Calculated properties

crystal; symmetry; case; functional; remark; result
tetragonal bismuth scandium aluminum oxide (Bi₂ScAlO₆); P4/mmm; under 10 GPa pressure; PET-OMat-S (machine-learned potential); -; volume 11.5 Å³ per atom
monoclinic magnesium zinc oxide (MgZn₆O₇); C2/m; uniaxial strain ∥ [010]: +1.2%; MACE-MPA-0+D3(BJ) (machine-learned potential); -; volume 9.9 Å³ per atom
trigonal GeSi₂; P3̄m1; (0001) plane strained biaxially by -2%; SevenNet-0 (machine-learned potential); -; "energy relative to the unstrained structure 8.200 meV atom⁻¹; average in-plane stress (tensile positive) -3.159 GPa"
hexagonal palladium monogermanide; P6₃mc; same cell size and shape as PbGe; MACE-MPA-0 (machine-learned potential); without LO-TO splitting; top zone-centre optical mode 104 cm⁻¹
orthorhombic Ga₆SbBi₅; Pmm2; uniaxial strain ∥ [100]: +2.4%; DFT-PBEsol; -; calculated band gap 0.00 eV
tetragonal germanium monohydride; P4₂/mmc; -; DFT-PBEsol; -; volume 11.6 Å³ per atom
hexagonal Co₈SiGe₃; P6̄m2; under 7.5 GPa pressure; DFT (r2SCAN); -; "lattice constant a 3.895 Å; lattice constant c 9.725 Å; density 9.325 g/cm³; mean nearest-neighbour (NN) spacing 2.300 Å; shortest Ge–neighbor distance in the first coordination shell 2.249 Å; distance from Ge to its farthest first-shell neighbor 2.583 Å"
Na2CaOF2; P4/mmm; +0.5% biaxial strain in the (001) plane; DFT-PBEsol; -; volume 16.5 Å³ per atom